Simulation summary

Crystal	Symmetry	Case	Functional	ΔEf [eV atom⁻¹]
BaMo2O7	P-1	no spin	r2SCAN	-2.46
Ti8N9	P-3m1	no spin	r2SCAN	-1.76
Nb3Te4	P63/m	-	r2SCAN+rVV10	-0.56
Sr3CoFeO5	Cm	-	r2SCAN+U	-2.39